Calculated properties

| compound | space group | system | functional | result |
|---|---|---|---|---|
| AlSiAsS | P3m1 | at 600 kelvin | r2SCAN+rVV10 | frequency at 50% cumulative lattice thermal conductivity for 100 nm grains 88 cm^-1; frequency at 90% cumulative lattice thermal conductivity for 100 nm grains 157 cm^-1 |
| LiGe2N3 | Cmc21 | electrons | r2SCAN+SOC | (S²σ/τ)_max at T = 300 K 2.3 ×10¹⁰ W/(m K² s); (S²σ/τ)_max at T = 600 K 6.3 ×10¹⁰ W/(m K² s); (S²σ/τ)_max at T = 900 K 11 ×10¹⁰ W/(m K² s) |